First-principles data

- orthorhombic Sc3PtGaAl2Ge2 in Amm2: r2SCAN meta-GGA principal component of the electric field gradient at the platinum site 4.74 ×10²¹ V/m², η_Q(Pt) 0.30
- amorphous TiO2 on Ga2AsSb: r2SCAN meta-GGA (remark: a learned potential made the glass; this method failed its lab check) dielectric film density 3.211 g/cm^3, high-frequency dielectric constant of the insulator 4.547